Simulation summary

Q: What does DFT-HSE06 give for the (010) surface of Rb2Cu2HfTe4 (space group C2/m) (8.3 Å film)?
A: The E_vac − E_VBM is 4.36 eV.

Task: estimate the PET-OMat-S (machine-learned potential) result for Fe2Pd3Ni (space group C2/m).
Answer: min. optical phonon freq. at Γ (imag. as negative) 121.2 cm⁻¹

Q: What does r2SCAN+rVV10 give for a (10-10)-oriented Pb4S2SeTe surface (space group R-3m) (3.7 Å thin film)?
A: The E_vac − E_VBM is 4.59 eV.

Task: estimate the DFT-PBEsol result for a (110)-oriented CoNiZn2 surface (space group Fm-3m) (4.0 Å thin film).
Answer: WF 4.42 eV

Task: estimate the DFT-HSE06 result for GeBi2Se4 (space group R-3m).
Answer: computed widest band gap in the vicinity of the Fermi level 0.874 eV and computed energy gap between occupied and unoccupied states 0.874 eV

Q: What does DFT-PBEsol give for a (100)-oriented K2NiF4-type barium orthostannate surface (10.4 Å thin film)?
A: The E_vac − E_VBM is 4.12 eV.

Q: What does DFT-PBEsol give for Fe2Rh3Cu (space group P-3m1)?
A: The computed E_g is 0.00 eV.

Task: estimate the SCAN+rVV10 result for CrIr2Rh (space group I-4m2).
Answer: density of states within about 0.4 eV of the Fermi energy 0.861 states/eV per atom, degree of spin polarisation around E_F 19.18 % and maximum site-projected spin moment 2.227 μ_B

Q: What does PBEsol+DMFT give for TaVFe2P2 (space group Pmn21)?
A: The maximum PM-phase persistent d-shell moment is 0.306 μ_B, the largest instantaneous d-shell moment m_inst is 1.877 μ_B and the quasiparticle mass enhancement is 1.310.

Task: estimate the r2SCAN+D3(BJ)-ATM result for a (10-11)-oriented La2Pd6Sn surface (space group P-3m1) (3.9 Å thin film).
Answer: WF 3.06 eV

Task: estimate the DFT-HSE06 result for a neutral yttrium monovacancy (6-fold site) in Y3VO7 (space group C2221) (supercell size: 44 atoms, reference: pure elements).
Answer: formation energy 14.22 eV

Task: estimate the DFT-r2SCAN result for a (100)-oriented Sr2NbO4 surface (space group I4/mmm) (4.0 Å thin film).
Answer: E_surf 0.94 J/m^2